Simulation summary

IrFe<sub>3</sub>Sr<sub>4</sub>O<sub>12</sub> (space group P4/m); r2SCAN+U; μ_0M_s: 0.34 T
V2Pd8Pt (space group C2/m); r2SCAN; μ_0M_s: 0.23 T; electron spin polarisation at ε<sub>F</sub>: 35 %
rhombohedral RbNa2PuF6 (space group R3); r2SCAN; μ_0M_s: 0.35 T
KMo2Br11 (space group P-1); r2SCAN+U+rVV10; μ_0M_s: 0.057 T
ZrPu<sub>3</sub>Na<sub>4</sub>S<sub>8</sub> (space group R-3m); r2SCAN; μ_0M_s: 0.51 T; electron spin polarisation at ε<sub>F</sub>: 100 %
HfSc<sub>2</sub>Si<sub>2</sub> (space group P4/mbm); r2SCAN; μ_0M_s: 0.058 T; electron spin polarisation at ε<sub>F</sub>: -16 %
La<sub>5</sub>Si<sub>3</sub> (space group P6<sub>3</sub>/mcm); r2SCAN; μ_0M_s: 0.12 T; electron spin polarisation at ε<sub>F</sub>: 34 %
CsEuCr2O8 (space group P-3m1); r2SCAN; μ_0M_s: 0.29 T
Ru<sub>3</sub>Ta<sub>2</sub>Sc (space group P4/mmm); r2SCAN; μ_0M_s: 0.034 T; electron spin polarisation at ε<sub>F</sub>: 34 %
CrNi5Rh6 (space group Cmmm); r2SCAN; μ_0M_s: 0.48 T; electron spin polarisation at ε<sub>F</sub>: -57 %
MnAsO<sub>4</sub> (space group P2<sub>1</sub>/c); r2SCAN+U; μ_0M_s: 0.65 T
IrY<sub>2</sub>La (space group Pnma); r2SCAN; μ_0M_s: 0.035 T; electron spin polarisation at ε<sub>F</sub>: 13 %